DFT results

* hydrogenated amorphous silicon, with 10% H (modelled as H12Si108), reaction Si-Si + H2S → Si-SH + H-Si of one molecule with one Si-Si bond, at one 2.35 Å bond picked for a low transition state, with the attacked Si bonded to 4 Si, and the leaving Si to 4 Si at angles of 99°, 104° and 119° to the bond: r2SCAN+rVV10 (remark: a learned potential made the glass; some cells of the glass have a lower form; the highest of 2 saddles) ΔZPE‡ relative to the separated gas molecule and glass host -0.06 eV
* amorphous Zr2Al2O7, one Kr atom, at one cell's bottleneck, centred 0.89 Å from the nearest atom of the undisturbed glass, closest contact Kr to O 2.59 Å: rev-vdW-DF2 on r2SCAN+rVV10 geometries (remark: not checked against measurements; a learned potential made the glass; bonds of the glass change; the gas only turns or shifts at the saddle; a lower path may be missing) permeation barrier (highest point on the lowest-barrier path through the glass, relative to the free gas) 6.56 eV, activation energy for diffusion, from the most stable site to the top of the easiest path through the glass 2.86 eV
* hydroxylated α-Al₂O₃(0001) surface with 15.3 bridging OH groups per nm², band of the antisymmetric C-H stretch of CH2 bonded to two C (mixed with the antisymmetric C-H stretch of CH2 bonded to C and Si; antisymmetric C-H stretch of CH3 bonded to C; one mode per cell) at the reacting site after the step O-H* + Si(nPr)Cl3 → O-Si(nPr)Cl2* + HCl, lateral cell size 1.4 nm²: r2SCAN+rVV10 (remark: not checked against measurements; the product may have lower forms) IIR per cell (E ⊥ surface) 13 km/mol
* the gas-phase dissociation TeH(NEt2) → TeH + NEt2: B2GP-PLYP-D3(BJ)//ωB97X-D3(BJ) (remark: not checked against measurements) dissociation energy at 0 K 1.65 eV
* a-SrTiO₃, reaction Ti-O + NH3 → Ti-NH2 + H-O of one molecule with one Ti-O bond, at one 1.98 Å bond picked for a low transition state and for a low product, with the attacked Ti bonded to 5 O, and the leaving O to 3 Ti and 1 Sr at angles of 96°, 107° and 156° to the bond: PBE0-D3(BJ) on r2SCAN+rVV10 geometries (remark: a learned potential made the glass) calculated Eg (Γ point, unreacted cell without the molecule) 5.65 eV, calculated zone-centre energy gap of the cell before the neighbouring molecule reacts 5.49 eV
* HfO2 (Pca21), C on O's site next to Ti on Hf's site, charge +1, spin 1/2, on the O site with 3 Hf at a mean 2.10 Å, about C1 symmetry, nucleus: O with 3 Hf at 2.04 to 2.12 Å, 2.64 Å from the atom with the most spin: HSE06 hybrid DFT (remark: this charge is never the stable one; the electron may be partly the host's own) isotropic ¹⁷O hyperfine constant A_iso -11.6 MHz, A_dip(¹⁷O) (A∥ = A_iso + 2A_dip) -3.97 MHz, ¹⁷O nuclear quadrupole coupling e²Qq/h 1.93 MHz, EFG asymmetry parameter η 0.31, N↑ − N↓ in the atom's Voronoi cell 0.026 electrons, integrated s spin density inside the atomic PAW sphere 0.001 electrons
* P21/c ZrO₂ co-doped with 3.12% Al on the cation sublattice and 1.56% Cl on the anion sublattice, zero pressure, one Zr₃₁AlO₆₃Cl SQS: r2SCAN meta-GGA (remark: not checked against measurements) ε∞ (mean) 4.81
* amorphous In-Zn oxide (In:Zn = 2:1), O atom (bonded to 4 In; 3.98 Å from the defect) at interstitial H (charge -1; as a hydroxyl; nearest metals Zn at 2.4 Å, In at 2.6 Å, In at 2.7 Å, Zn at 2.8 Å and In at 2.9 Å): r2SCAN meta-GGA (remark: such values missed their lab check; a learned potential made the glass; it may ionize in a larger cell; metals trap two of the electrons, and in HSE06 such forms are almost never as stable as charge +1; includes a lasting rearrangement of the glass) ¹⁷O quadrupolar coupling constant C_Q 2.07 MHz, EFG asymmetry parameter η 0.76
* amorphous indium gallium oxide with an atomic In:Ga ratio of 1:1, Ga atom (bonded to 4 O; 3.96 Å from the defect) at two interstitial H from a split H2 (charge 0; as one H on metal and a hydroxyl; the metals nearest to either H are In at 1.8 Å, Ga at 2.3 Å, In at 2.7 Å, In at 2.7 Å and In at 2.8 Å): LAK on r2SCAN geometries (remark: such values missed their lab check; a learned potential made the glass) C_Q(⁷¹Ga) 13.5 MHz
* amorphous gallium zinc oxide with an atomic Ga:Zn ratio of 2:1, O atom (bonded to 1 Ga and 2 Zn; 3.13 Å from the defect) at interstitial H (charge -1; as a hydroxyl; nearest metals Zn at 2.4 Å, Ga at 2.4 Å, Ga at 2.4 Å, Zn at 2.5 Å and Ga at 2.6 Å): r2SCAN meta-GGA (remark: such values missed their lab check; a learned potential made the glass; metals trap two of the electrons; includes a lasting rearrangement of the glass) ¹⁷O quadrupolar coupling constant C_Q 3.48 MHz, EFG asymmetry parameter η 0.51
* bare Pt(111), ordered monolayer of the phosphonic acid C6H7O3P (R-PO(OH)2 → RPO3* + H2, R = phenyl), 5 molecules per nm², 2 per cell: optB88-vdW on rev-vdW-DF2 geometries (remark: not checked against measurements) ΔE_rxn per molecule (vs uncoated surface + gas, negative if favourable) -0.43 eV
* Sb_4 on single-layer MoSe₂, energetically preferred 3D or upright adsorption geometry: r2SCAN+rVV10 smallest Sb-Sb separation within the cluster 2.82 Å, shortest distance to a surface Se atom 3.84 Å, total Bader charge of the cluster 0.09 e, Σm_Hirshfeld over the cluster atoms (spin only) 0.0 Bohr magnetons, binding energy of the cluster to the surface, relative to the free cluster in the same frozen geometry (positive if bound) 0.60 eV
* one Cl atom on free-standing graphene with a divacancy whose 4 rim atoms are replaced by N: r2SCAN+rVV10 (remark: a lower site may be missing; the atom probably desorbs more easily than it passes) zero-point correction to the barrier for crossing the sheet from where the species lands 0.02 eV
* Ru (#194), Cu-Cl pair (Cu on Ru's site and Cl off-centre on a vacant Ru site), cell with 96 lattice sites, actual separation 2.73 Å, nominal site separation 2.65 Å, 2 bridging host atoms, Cl 4-fold coordinated to Ru: PBEsol on rescaled r2SCAN geometries (remark: the same calculation in r2SCAN missed its lab check on indium's pairs in Cu and Ag; may include binding to the vacancy beside Cl) pair binding energy (positive when binding is favorable) 0.382 eV
* amorphous indium zinc oxide with an atomic In:Zn ratio of 1:2, O atom (neighbours Zn at 1.97 Å (which has 4 O), Zn at 2.05 Å (4 O), Zn at 2.07 Å (5 O), In at 2.10 Å (6 O)), no defects, quench #5, broadening = 1 eV, energy calibrated to expt. ZnO peak: LAK with a full core hole on r2SCAN geometries (remark: not checked against measurements; a learned potential made the glass) oxygen K-edge photoabsorption cross section at peak 1 of 3 1.07 Mb, O K-edge XANES peak height (absolute cross section, 2nd of 3 peaks) 0.76 Mb, O K-edge XANES peak cross-section (peak 3 of 3) 0.37 Mb
* α-cristobalite SiO2(101) with 4.9 single silanols per nm², band of the O-H stretch of weakly hydrogen-bonded OH bonded to In and Si (one mode per cell) at the reacting site after the step O-SiMe3* + InMe3 → O-InMe2* + SiMe4 (earlier: SiMe3(NMe2) binds at O-H and loses NMe2 as HNMe2), 1.6 nm² cell: DFT (PBEsol) (remark: such values missed their lab check in r2SCAN+rVV10; another conformer than in r2SCAN+rVV10; the product may have lower forms) band position (harmonic approximation) 3384 cm^-1
* SiH₃CH₃(ads) → SiH₂CH₃(ads) + H(ads) on C54 TiSi₂(111) (Si termination, CH₃ precoverage 10.3 nm⁻²), simulation cell of 1.36 nm² in the surface plane: r2SCAN+rVV10//rev-vdW-DF2 (remark: the same calculation in rev-vdW-DF2 missed its lab check on clean surfaces' barriers; the layer has a lower arrangement that the search missed; the barrier may be too high, as the path starts above the reactants' lowest state; the surface itself rearranges; counts from the reactant's rearranged layer; may include a further rebuilding of the surface; it binds differently on the clean surface; the clean surface's value is doubtful) transition-state energy relative to that on the clean surface, both referenced to the gas phase 2.50 eV
* reaction Zr(CH3C(CH2)CH3)Cp2Cl* → ZrCp2Cl* + CH3C(CH2)CH3* on Al-terminated D023-ZrAl3(110): harmonic transition-state theory on RPBE//rev-vdW-DF2 (remark: no saddle was found on the path) log10 of the rate constant of the forward reaction in s⁻¹ at 200 °C 7.9, log10 of the rate constant of the forward reaction in s⁻¹ at 300 °C 9.0, log10 of the rate constant of the forward reaction in s⁻¹ at 400 °C 9.8, common logarithm of the rate constant of the back reaction in s⁻¹ per site, at 300 °C and unit coverages 1.8
* the reaction AlH2(hfac)* → AlH2* + hfac* on Al/Cu-terminated θ-CuAl2(101), hfac: hexafluoroacetylacetonate: r2SCAN+rVV10//rev-vdW-DF2 (remark: this method puts whole depositions too far uphill; the surface itself rearranges) ΔE_rxn (species adsorbed separately) 0.78 eV
* amorphous indium gallium oxide with an atomic In:Ga ratio of 2:1, In atom (bonded to 5 O; 3.51 Å from the defect) at two interstitial H from a split H2 (charge 0; as one H on metal and a hydroxyl; the metals nearest to either H are In at 1.8 Å, Ga at 2.6 Å, In at 2.7 Å, In at 2.7 Å and In at 2.8 Å): r2SCAN meta-GGA (remark: not checked against measurements; a learned potential made the glass; with the core hole its sign may differ) In 1s BE shift (initial state only) vs. mean In BE of the defect-free film -0.04 eV, defect-induced initial-state shift in the In 1s binding energy of the same atom -0.01 eV
* O diffusion along the coincidence interface of Ru(0001) with O-terminated α-quartz SiO2(0001), 13:4 lattice match, 13.9° rotation, strains of -0.9% and -0.9% in SiO₂: DFT (PBEsol) (remark: the same calculation in r2SCAN missed its lab check; an idealized interface; some host atoms leave their sites in the lowest form; may depend on the cell's width) total activation energy for diffusion along [21̄1̄0] 2.20 eV, total activation energy for diffusion along [011̄0] 2.20 eV, activation energy difference relative to bulk diffusion, along the easiest direction 1.17 eV, Qgb,min − Q_bulk + E_seg -2.45 eV
* O2 adsorbed on Rh(111) precovered with 3.0 PF3 per nm², 1.01 nm² cell: rev-vdW-DF2 smallest bond length between O of the adsorbate and Rh of the surface 1.97 Å, adsorbate O–O bond length 1.43 Å
* cubic ZrC (Fm3̄m), vacancy-mediated Fe diffusion, at a Zr lattice site with a paired Zr vacancy, rich limits bounded by the pure elements or by spontaneously forming vacancies, no competing compounds included: PBEsol on r2SCAN geometries (remark: the same calculation in r2SCAN missed its lab check; a lower path may be missing; diffusion in real samples may be far faster) activation energy of diffusion with equilibrium vacancies, Zr-rich 9.73 eV, activation energy of diffusion with equilibrium vacancies, C-rich 8.76 eV
* amorphous In-Ga-Zn oxide (In:Ga:Zn = 3:1:1), O atom (bonded to 3 In and 1 Ga at 1.86 to 2.54 Å), defect-free, quenched sample 8: r2SCAN with semicore states (remark: such values missed their lab check; a learned potential made the glass) ¹⁷O quadrupolar coupling constant C_Q 3.78 MHz
* MoP (P-6m2), F trapped at a vacancy of P, F next to 6 Mo and 1 P: r2SCAN meta-GGA (remark: not checked against measurements) vacancy trapping energy of interstitial fluorine neglecting zero-point energy (positive when trapping is favorable) 2.80 eV, Eb of interstitial F to the vacancy (with ZPE, Eb > 0 for attraction) 2.83 eV
* the reaction SiH4* → SiH3* + H* on Si-terminated CoSi2(111) precovered with 5.4 Co per nm², 1.12 nm² cell: rev-vdW-DF2 (remark: this method missed its lab check on clean surfaces' barriers; an adsorbed state may be short-lived; it may split as it lands; no saddle was found on the path) barrier along the proposed path, relative to the adsorbed reactant 0.05 eV
* reaction Ru(acac)2(CO)2* → Ru(CH3C(O)CC(CH3)O)(acac)(CO)2* + H* on Al-terminated RuAl(100) precovered with 4.3 C2H5 per nm², 1.61 nm² cell, acac: acetylacetonate: harmonic transition-state theory on rev-vdW-DF2 (remark: this method missed its lab check on clean surfaces' barriers; any barrier to entering the layer is left out; may be too fast, as any rise to the separated fragments isn't counted) log10 of the reactive sticking coefficient at 300 °C, neglecting site blocking by the layer 0.0
* dissociation of adsorbed HI into adsorbed H and I on Mo(110) with 2.9 preadsorbed (CH₃)₃CN per nm², simulation cell of 1.75 nm² in the surface plane: r2SCAN+rVV10//rev-vdW-DF2 (remark: the same calculation in rev-vdW-DF2 missed its lab check on clean surfaces' barriers; any barrier to entering the layer is left out; the saddle is mainly another motion than the bond's breaking) transition-state energy referenced to the vapor-phase reactant -0.65 eV
* β-Ga₂O₃, W_Ga center, octahedrally coordinated Ga site, +2 charge state, 1 unpaired electron, free-carrier scattering excluded, defect density 1×10²⁰ /cm³, at 300 K, relaxation-time approx.: PBEsol (partly with r2SCAN force constants) + T-matrix and Boltzmann transport (remark: the same calculation in r2SCAN missed its lab check on dopants that give free carriers; the defect's scattering is probably a little low; leaves out scattering by the defect's spin or reorientation) phonon frequency at 50% cumulative lattice thermal conductivity 2.0 THz, MFP below which phonons contribute 50% of the lattice thermal conductivity 64 nm
* amorphous multicomponent oxide with In, Ga and Zn cations in a mole ratio of 5:1:6, H atom (of a hydroxyl; nearest O at 0.971 and 2.31 Å; its O has In at 2.18 Å (which has 5 O), In at 2.22 Å (6 O), In at 2.55 Å (6 O)) at interstitial H (charge +1; as a hydroxyl; nearest metals In at 2.6 Å, In at 2.7 Å, In at 2.7 Å, Zn at 2.9 Å and Ga at 2.9 Å): LAK on r2SCAN geometries (remark: such values missed their lab check, which had only other elements; a learned potential made the glass; includes a lasting rearrangement of the glass) nuclear quadrupole coupling constant C_Q of ²H 0.287 MHz, EFG asymmetry parameter η 0.03
* WZ ZnO(0001) between (0001)-oriented titanium plates with no voltage across them, 8 cation layers, hexagonal close-packed Ti strained to fit the film, single ferroelectric domain: LDA on r2SCAN+rVV10 geometries (remark: the same calculation in r2SCAN+rVV10 missed its lab check; an electrode reconstructed; an interface reacted; carriers spilled into the film in r2SCAN+rVV10, so barriers and fields reflect a pinned band edge, not the interface; includes any change in the interface's bonding) change in the interfacial barrier EC − EF on ferroelectric switching (P away from minus toward the electrode) -0.50 eV
* reaction Ni(CH2CHCH2)(Cp)* → Ni(CH2CCH2)(Cp)* + H* on Si-terminated NiSi2(111) precovered with 5.2 H per nm², simulation cell of 1.15 nm² in the surface plane: r2SCAN+rVV10//rev-vdW-DF2 (remark: the same calculation in rev-vdW-DF2 missed its lab check on clean surfaces' barriers; the saddle is mainly another motion than the bond's breaking; the clean surface's value is doubtful) transition-state energy relative to that on the clean surface, both referenced to the gas phase 0.59 eV